Simulation summary

| Compound | Symmetry | Method | Bulk modulus [GPa] |
|---|---|---|---|
| HfZn$_{3}$ | Fm$\bar{3}$m | GGA-PBEsol | 112 |